First-principles data

Pd(111) deposited on KMgF₃(110) by r2SCAN+rVV10 (remark: this method failed a lab check: a work of adhesion's change between two substrates) => interfacial work of separation 0.57 J/m^2, work of adhesion (limited to the metal's work of cohesion) 0.57 J/m^2, Young's contact angle 134 °